Q: What does HSE06 on r2SCAN geometries give for an O atom (bonded to 3 In; 3.47 Å from the defect) at interstitial H (charge -1; as H on metal; nearest metals In at 1.8 Å, In at 2.3 Å, Ga at 2.4 Å, Ga at 2.6 Å and Ga at 2.9 Å) in amorphous oxide of In and Ga in the atomic ratio 3:1 (remark: such values missed their lab check; a learned potential made the glass; it may ionize in a larger cell; usually not the lowest form at this charge)?
A: The C_Q(¹⁷O) is 3.97 MHz.

Q: What does r2SCAN-D4//ωB97X-D3(BJ) give for gaseous MgCp(OSiMe3) (name: (cyclopentadienyl)(trimethylsiloxo)magnesium) (remark: not checked against measurements)?
A: The adiabatic electron affinity is 0.29 eV and the vertical electron detachment energy of the anion is 1.09 eV.

Task: estimate the rev-vdW-DF2//r2SCAN+rVV10 result for the etch step (*O)3SiCl + HCl(g) + H2O(g) → (*O)2SiCl2 + *OH + H2O(g) (HCl breaking the Si-O back bond, with H2O as the proton's relay) on low-cristobalite SiO$_{2}$(101) surface with 4.9 Cl per 100 Å² (1.63 nm² cell) (remark: r2SCAN+rVV10 missed its lab check on barriers).
Answer: barrier height ΔE‡ above the adsorbed pre-reaction complex 1.52 eV, TS energy relative to isolated reactants 0.93 eV and activation energy of the reverse reaction starting from the adsorbed products 0.06 eV

Task: estimate the r2SCAN-D4/SMD//B3LYP-D4 result for the aqueous TiF$_{3}$-OTi(OH)$_{3}$ + HF$_{2}$⁻ reaction (Ti–O cleavage, TiO$_{2}$ cluster model) (3 further explicit waters, etchant at 1 mol/L, a path on which the metal first binds the new group) (remark: this method missed its lab check; includes the metal's uptake of water; the metal may hold too few waters; forms with a further bridge, which can be much lower, were left out).
Answer: ΔG(separated reactants → reactant complex) at 25 °C -52.4 kJ/mol, activation free energy ΔG‡ from the isolated reactants to TS1 at 25 °C (H transfer with formation of the Ti-F bond) -32.1 kJ/mol, Gibbs energy change at 25 °C from the separated reactants to the first intermediate (bond uncleaved, metal bearing a new group other than water) -82.8 kJ/mol, Gibbs free energy of TS2 (Ti–F bond formation with H transfer) relative to the separated reactants at 25 °C -46.7 kJ/mol and free energy of intermediate 2, with the bond unbroken and a new non-aqua ligand on the metal centre, relative to the isolated reactants at 25 °C -103.6 kJ/mol

Q: What does transition-state theory with Eckart tunneling on PBE0-D3(BJ)//ωB97X-D3(BJ) give for the gas-phase protolysis GeH4 + CH3CH2OH → GeH3OCH2CH3 + H2 (remark: the same calculation in ωB97M-V missed its lab check on rates)?
A: The base-10 logarithm of the limiting high-pressure rate constant k$_{∞}$ in cm³ molecule⁻¹ s⁻¹ at 100 °C is -35.9, the base-10 logarithm of the limiting high-pressure rate constant k$_{∞}$ in cm³ molecule⁻¹ s⁻¹ at 200 °C is -31.2, the base-10 logarithm of the limiting high-pressure rate constant k$_{∞}$ in cm³ molecule⁻¹ s⁻¹ at 300 °C is -28.0 and the base-10 logarithm of the limiting high-pressure rate constant k$_{∞}$ in cm³ molecule⁻¹ s⁻¹ at 400 °C is -25.7.

Task: estimate the transition-state theory with Eckart tunneling on r2SCAN-D4//ωB97X-D3(BJ) result for PtCl2(CO)2 + SiHCl3 → Pt(SiCl3)Cl(CO)2 + HCl (silylation, gas phase) (remark: not checked against measurements; a lower saddle may exist).
Answer: base-10 logarithm of the limiting high-pressure rate constant k$_{∞}$ in cm³ molecule⁻¹ s⁻¹ at 100 °C -32.0, base-10 logarithm of the limiting high-pressure rate constant k$_{∞}$ in cm³ molecule⁻¹ s⁻¹ at 200 °C -28.4, base-10 logarithm of the limiting high-pressure rate constant k$_{∞}$ in cm³ molecule⁻¹ s⁻¹ at 300 °C -26.1 and base-10 logarithm of the limiting high-pressure rate constant k$_{∞}$ in cm³ molecule⁻¹ s⁻¹ at 400 °C -24.5

Task: estimate the r2SCAN meta-GGA result for zinc diffusion along the Σ5 (310)[001] symmetric tilt grain boundary in fcc rhodium (remark: this method missed its lab check).
Answer: energy change on segregation from the lowest-energy site in bulk Rh (negative if energetically favourable) -0.14 eV

Task: estimate the DFT (PBEsol) result for an adsorbed Zn monomer at a type-B step (triangular microfacet) on Cu(111) (remark: the same calculation in r2SCAN+rVV10 missed its lab check on barriers).
Answer: E$_{d}$ on the upper terrace (hop mechanism) 0.053 eV, activation energy for adatom hopping along the foot of the step 0.303 eV, downhill hopping barrier across the step, from the upper edge 0.279 eV, E$_{ES}$ (hopping), descent saddle relative to terrace saddle 0.215 eV, step-descent barrier by exchange, from the upper step edge 0.216 eV and excess energy of the exchange-descent transition state over the terrace-diffusion transition state 0.152 eV